r2SCAN gives Ta<sub>4</sub>Zr<sub>3</sub>Y<sub>4</sub>C<sub>8</sub> (C2/m) a density of 7.88 g/cm³, an energy above competing phases of 67 meV/atom, a cohesive energy of 7.31 eV/atom and a states at Fermi level of 0.52 per eV per atom. r2SCAN gives CsTi2Ir8Sb2 (P4/mmm) a shear modulus of 66 GPa and a Young's modulus of 159 GPa. r2SCAN predicts that the (001) surface of AgNiO2 (Pmmn) has a work function of 4.41 eV. HSE06 gives RhZn<sub>2</sub>AgO<sub>4</sub> (P-3m1) a net magnetic moment of 0.00 μB/atom. Measurements on LaSb (Fm-3m) find a cohesive energy of 913 kJ/mol, or 4.73 eV per atom (heats of formation). r2SCAN+rVV10 gives LaSb (P6<sub>3</sub>/mmc) a density of 5.04 g/cm³, an energy above competing phases of 303 meV/atom and a cohesive energy of 4.71 eV/atom. r2SCAN predicts that V<sub>13</sub>S<sub>27</sub> (P-1) has a shear modulus of 20 GPa and a Young's modulus of 50 GPa. r2SCAN predicts that SnNiTb (Pnma) has a bulk modulus of 96 GPa. r2SCAN predicts that Mn<sub>2</sub>As<sub>2</sub>O<sub>7</sub> (C2/c) has a free energy of adsorbed OH of 0.83 eV, an overpotential of oxygen evolution of 0.77 V, a free energy of the step from OH to O of 2.00 eV and a distance from 1.6 eV of the free energy of the step from OH to O of 0.40 eV.